First-principles data

- orthorhombic gallium(III) nitride [Cmc21], C_{N}, under -1.5% of biaxial strain in the (11-20) plane, 12.5% C: DFT (LDA) calculated width of the largest electronic gap close to EF 1.976 eV, calculated energy of the lowest unoccupied state relative to the highest occupied state 0.000 eV; vs experiment: undoped GaN (hexagonal): band gap 3.4 eV (298 K, direct, approximate)
- rhombohedral LiGaAsI [R3m], Cd_{Li}, 14.3% Cd: DFT-PBE calculated width of the largest electronic gap close to EF 0.575 eV, calculated energy of the lowest unoccupied state relative to the highest occupied state 0.000 eV